Simulation summary

r²SCAN run on Ga3AlP4 [I-42m] finished: density = 3.69 g/cm³, energy above competing phases = 2 meV/atom
r2SCAN+rVV10 run on SnSb3 [Im-3m] finished: density = 7.00 g/cm³, energy above competing phases = 20 meV/atom, cohesive energy = 2.95 eV/atom, states at Fermi level = 0.38 per eV per atom
r²SCAN run on BaBe2N2 [I4/mcm] finished: density = 4.53 g/cm³, energy above competing phases = -109 meV/atom, cohesive energy = 4.99 eV/atom
r²SCAN run on Sc2Al [P63/mmc] finished: density = 3.04 g/cm³, energy above competing phases = -19 meV/atom, cohesive energy = 4.25 eV/atom, states at Fermi level = 0.90 per eV per atom
r2SCAN+rVV10 run on In3Se2S2 [C2/m] finished: density = 5.71 g/cm³, energy above competing phases = 33 meV/atom, cohesive energy = 3.45 eV/atom, states at Fermi level = 0.17 per eV per atom
r²SCAN run on CrRh3 [Pm-3m] finished: density = 11.05 g/cm³, energy above competing phases = -27 meV/atom, cohesive energy = 5.11 eV/atom, states at Fermi level = 0.95 per eV per atom
r2SCAN+rVV10 run on NaCa2PrF8 [I4/mmm] finished: density = 3.99 g/cm³, energy above competing phases = 26 meV/atom
r2SCAN+rVV10 run on Pm4HgS2 [P63/mmc] finished: density = 7.35 g/cm³, energy above competing phases = 128 meV/atom, states at Fermi level = 0.56 per eV per atom